First-principles data

compound, symmetry, system, theory, remark, defect formation enthalpy ΔH_f [eV]
GeSi₄C₂, #8, "neutral Si vacancy (V_Si) (site 6 of 8), 42-atom cell, chemical potentials of the pure elements", LDA, doubtful: it includes the strain energy of another functional's geometry, -0.47
Au₁₂AgIn₃, #38, "neutral In antisite on the Au site (In_Au) (site 2 of 6), 32-atom cell, chemical potentials of the pure elements", HSE06, doubtful: it includes the strain energy of another functional's geometry, -0.12
Pt5AlSn, P4/mmm, "neutral Al-on-Sn antisite, 28-atom cell, from the pure elements", TM, doubtful: it includes the strain energy of another functional's geometry, -0.36
Mg₃Ir₂RhIn₃, #189, "neutral interstitial B atom (Bᵢ), 27-atom cell, chemical potentials of the pure elements", PBEsol, -, -0.66
Ru3IrCu2Al6, P4mm, "neutral Ru vacancy (site 1 of 3), 48-atom cell, from the pure elements", SG4, doubtful: it includes the strain energy of another functional's geometry, 1.52
Ni₄AgAl₅, #123, "neutral Ni antisite on the Ag site (Ni_Ag), 40-atom cell, chemical potentials of the pure elements", r2SCAN+rVV10, -, -0.69
ordered Zr₂CSi₀.₅Sn₀.₅, #187, "neutral Si antisite on the C site (Si_C), 32-atom cell, chemical potentials of the pure elements", r2SCAN+rVV10, doubtful: it includes the strain energy of another functional's geometry, 2.63
CsBi2Br7, P-1, "neutral Br interstitial, 40-atom cell, from the pure elements", PBEsol, -, 0.69